DFT results

beta-NiAs2, Mn atom occupying a Ni lattice site (MnNi), 25% Mn by r2SCAN => density of states within about 0.4 eV of the Fermi level 0.283 states/eV per atom
W2Ta4CN5 (Pm) by PBE => density of states within about 0.4 eV of the Fermi level 0.270 states/eV per atom
Mo3RuNi2Si3 (P3m1) by PBE => density of states within about 0.4 eV of the Fermi level 0.425 states/eV per atom
rocksalt HfN (Fm-3m), P atom occupying a N lattice site (PN), 1 in 16 by PBEsol => density of states within about 0.4 eV of the Fermi level 0.290 states/eV per atom
Fe3Ni2 (P4/mmm), Pt substituting for Ni (site 2 of 2), 12.5% Pt by PBE => density of states within about 0.4 eV of the Fermi level 0.833 states/eV per atom, spin polarisation near the Fermi level -40.41 %, net spin moment of the cell 36.22 μB, largest spin moment on one atom 2.699 μB
PtTaSe4 (P-3m1), I atom occupying a Se lattice site (ISe) (next to 3 Pt), 1 in 16 by LDA => density of states within about 0.4 eV of the Fermi level 0.445 states/eV per atom
PdIrSi2 (Pmn2_1) by PBEsol => density of states within about 0.4 eV of the Fermi level 0.191 states/eV per atom, shear modulus (Hill average) 99.12 GPa, Young's modulus (Hill average) 256.6 GPa, Poisson's ratio (Hill average) 0.294
Au7Ag (Fm-3m), neutral Au vacancy (VAu) (next to 2 Ag and 10 Au), 32-atom cell by r2SCAN => density of states within about 0.4 eV of the Fermi level 0.257 states/eV per atom
δ′-Ti2N, C atom occupying a N lattice site (CN), 25% C by r2SCAN => density of states within about 0.4 eV of the Fermi level 0.469 states/eV per atom
Mg14SnSb (Amm2) by LDA (remark: doubtful) => density of states within about 0.4 eV of the Fermi level 0.371 states/eV per atom
PbSiGe2 (R3m) by SCAN => density of states within about 0.4 eV of the Fermi level 0.142 states/eV per atom
Nb2TaSrC6 (Cm) by PBEsol => density of states within about 0.4 eV of the Fermi level 0.367 states/eV per atom